Simulation summary

At the HSE06 level, Ta incorporated on the Ti sublattice in rutile (titania) (charge 0, spin 1/2, about C2v symmetry, nucleus: Ti with 6 O at 1.86 to 2.03 Å, 2.86 Å from the atom with the most spin, the lower in isotropic coupling's size of 2 such) (remark: hardly checked against measurements for such a metal; the defect's images may have set the spin's place; much of the isotropic part may be the PAW potential's error; the orbital term is left out, and may be large) shows a ⁴⁷Ti hyperfine matrix eigenvalue with the smallest absolute value of -0.67 MHz, a ⁴⁷Ti principal hyperfine coupling constant (intermediate in magnitude) of 1.64 MHz, a largest-magnitude principal value of the ⁴⁷Ti hyperfine tensor of 3.16 MHz and a core spin-polarisation contribution to the ⁴⁷Ti Fermi contact term of 4.37 MHz.